Simulation summary

amorphous InGaZnO4 (cooled at 3 K/ps), In atom (neighbours O at 2.12, 2.12, 2.27, 2.40 and 2.46 Å; H at 1.75 Å; nearest metal In at 3.23 Å; 1.75 Å from the defect) at an O vacancy holding one H (charge -1; as H on metal; the missing O was bonded to 2 In and 1 Ga; nearest metals Ga at 1.5 Å, In at 1.8 Å, In at 2.3 Å, Zn at 3.1 Å and Zn at 3.2 Å) by HSE06 on r²SCAN geometries (remark: such values missed their lab check, which had only other elements; a learned potential made the glass; it may ionize in a larger cell; metals trap two of the electrons, and in HSE06 such forms are almost never as stable as charge +1) -> quadrupole coupling C_Q of ¹¹⁵In -248 MHz, field-gradient asymmetry η 0.09